Simulation summary

Bi2PS2 (space group C2/m) by LAK -> ΔEf -0.26 eV per atom